When the dissociation of an isolated SnOI molecule into SnO and I⁻ upon capture of a free electron is calculated with ωB97M-V//ωB97X-D3(BJ) (remark: not checked against measurements), the thermodynamic energy threshold E_thr at 0 K is -2.17 eV.